DFT results

1. NbHf3N4 (space group R-3m, #166), -3% biaxial strain in the (0001) plane: DFT-PBE (remark: doubtful) DOS near E_F (about ±0.2 eV) 0.357 states/eV per atom, strain energy E_s 30.71 meV per atom
2. MoCrC2S2 (space group P2/m): PET-OMat-S (machine-learned potential) atomic volume 13.4 Å³/atom
3. Zn2AuPd4Hf (space group R-3m, #166): PET-MAD-S 1.6 (machine-learned potential) minimum optical phonon frequency ω_min at the Γ point (imaginary modes negative) 43.21 cm⁻¹
4. Li2NbBiO6 (space group R3): DFT-PBE direction-averaged hole mass m_h (harmonic mean) 2.252 m_0